DFT results

Si(111), with one OH on each top Si atom, ordered monolayer of the aminosilane C22H49NSi (O-H* + R-SiMe2(NMe2) → O-SiMe2R* + HNMe2, R = octadecyl), 3.13 molecules per nm², 2 per cell / r²SCAN+rVV10 on rev-vdW-DF2 geometries (remark: this kind of calculation missed its lab check; such changes were mostly too negative) / change in work function on coating (the step in the vacuum level, with no band bending): -0.26 eV